When Sn4SF6 (No. 146) is calculated with DD-r2SCANH with spin-orbit coupling, the theoretical band-gap energy is 4.04 eV. When InLuS2 (No. 166) is calculated with r2SCAN+rVV10, the theoretical band-gap energy is 0.90 eV. When Cu2B2SeS3 (No. 17) is calculated with HSE06, the theoretical band-gap energy is 2.68 eV. We ran r2SCAN+D4 on PtSeI (P21/m) and found that its theoretical band-gap energy is 0.43 eV. When Sn3Sr5 (No. 140) is calculated with PBE, the theoretical band-gap energy is 0.00 eV. When Os2Hf (No. 227) is calculated with PBE, the theoretical band-gap energy is 0.00 eV. As measured, Os2Hf (phase not stated) has a band gap of 0 eV (a metal, no gap). We ran HSE06 on ZrCaAsN (No. 166) and found that its theoretical band-gap energy is 0.00 eV. When NaYPb (P63/mmc) is calculated with HSE06, the theoretical band-gap energy is 0.00 eV. We ran GW (G₀W₀@HSE06) on BiCaLi (No. 62) and found that its theoretical band-gap energy is 1.50 eV. We ran HSE06 on lutetium oxide (No. 62) (nonmagnetic calculation) and found that its theoretical band-gap energy is 5.68 eV. Experimentally, Lu2O3 (Ia-3) has a band gap of 5.5 eV. When CuBiSBr2 (No. 63) is calculated with HSE06, the theoretical band-gap energy is 1.20 eV. When GaBeAsTe (No. 160) is calculated with r2SCAN, the theoretical band-gap energy is 1.29 eV.